| Compound | Space group | System | Theory | Result |
|---|---|---|---|---|
| HfSn2O6 | #162 | ε_[0001] = +2.4%, uniaxial | HSE06 hybrid DFT | lowest q = 0 optical phonon frequency ν_opt (minus sign if imaginary) 109.9 cm-1 |
| Au2In2BiSb | #115 | under biaxial strain of +2% in the (001) plane | HSE06 hybrid DFT | lowest q = 0 optical phonon frequency ν_opt (minus sign if imaginary) 40.45 cm-1 |
| Na2LiInBr2Cl4 | P1 | +1.6% uniaxial strain along [100] | r2SCAN meta-GGA | lowest q = 0 optical phonon frequency ν_opt (minus sign if imaginary) 50.63 cm-1; one-third of the trace of the high-frequency dielectric tensor 2.719; n∞ (orientational average) 1.649 |
| MnCo2Sn3 | #65 | under biaxial strain of -1% in the (100) plane | PET-OMat-S (machine-learned potential) | lowest q = 0 optical phonon frequency ν_opt (minus sign if imaginary) 73.39 cm-1 |
| Ca3Hf2O7 | #139 | - | SevenNet-0 (machine-learned potential) | lowest q = 0 optical phonon frequency ν_opt (minus sign if imaginary) -135.8 cm-1 |
| SrMgAu2Si2 | P-3m1 | - | r2SCAN meta-GGA | lowest q = 0 optical phonon frequency ν_opt (minus sign if imaginary) 57.74 cm-1 |
| GeO2 | Pna21 | - | HSE06 hybrid DFT | lowest q = 0 optical phonon frequency ν_opt (minus sign if imaginary) 88.16 cm-1 |
| Ni2GeSb | #187 | - | HSE06 hybrid DFT | lowest q = 0 optical phonon frequency ν_opt (minus sign if imaginary) 151.0 cm-1 |
| Cs2RbMg3H9 | #166 | ε_[11-20] = -3%, uniaxial | SevenNet-0 (machine-learned potential) | lowest q = 0 optical phonon frequency ν_opt (minus sign if imaginary) 52.32 cm-1 |
| Mn2AlSi | #107 | - | HSE06 hybrid DFT | lowest q = 0 optical phonon frequency ν_opt (minus sign if imaginary) 181.9 cm-1 |
| HfPt3S6Se2 | #156 | - | MACE-MPA-0+D3(BJ) (machine-learned potential) | lowest q = 0 optical phonon frequency ν_opt (minus sign if imaginary) 19.29 cm-1 |
| TaNbWMo | #99 | - | HSE06 hybrid DFT | lowest q = 0 optical phonon frequency ν_opt (minus sign if imaginary) 119.2 cm-1 |
| Ca3SnF2 | #63 | - | DFT (PBEsol) | lowest q = 0 optical phonon frequency ν_opt (minus sign if imaginary) 47.51 cm-1 |
| sodium hexafluorohafnate | #162 | - | DFT (PBEsol) | lowest q = 0 optical phonon frequency ν_opt (minus sign if imaginary) 78.18 cm-1; one-third of the trace of the high-frequency dielectric tensor 2.075; n∞ (orientational average) 1.440; birefringence (ne − no) 0.006 |
| TiIr | Cmmm | -1.5% biaxial strain in the (001) plane | HSE06 hybrid DFT | lowest q = 0 optical phonon frequency ν_opt (minus sign if imaginary) 109.9 cm-1 |
| C40 tungsten disilicide | - | - | r2SCAN meta-GGA | lowest q = 0 optical phonon frequency ν_opt (minus sign if imaginary) 161.3 cm-1 |